cubic Y2O3 (Ia-3), Co on Y's site, on the Y site with 6 O neighbours at a mean 2.28 Å, net spin 3 μB at charge -1 and 2 μB at charge -2, in a metastable form at charge -1 | r2SCAN meta-GGA (remark: one vibration describes it poorly; such values missed their lab check) | Huang Rhys factor (charge -1, from the geometry of charge -2) 52 | effective phonon energy (charge -1, along the -1/-2 configuration coordinate) 22 meV | effective phonon energy (charge -2, along the -1/-2 configuration coordinate) 20 meV
alpha-quartz SiO2 (P3221), phosphorus-hydrogen pair (P_Si–H_i), net spin 1 μB at charge +1 and 0 μB at charge 0, in a metastable form at charge +1 | r2SCAN meta-GGA (remark: one charge is never the lowest (negative U); one vibration describes it poorly; from an extrapolated curve; such values missed their lab check) | Huang Rhys factor (charge +1, from the geometry of charge 0) 57